Simulation summary

GaAlBSb3 (Cm) / MS0 / directionally averaged hole effective mass (harmonic mean) 0.139 m₀